Calculations on SrCa5O6 [C2/m] with DFT-r2SCAN yield a G-modulus of 76 GPa and a Young's modulus of 186 GPa. Calculations on Zr2Rh5Ga [Pbam] with DFT-r2SCAN yield a total magnetic moment per atom of 0.0 μB/atom.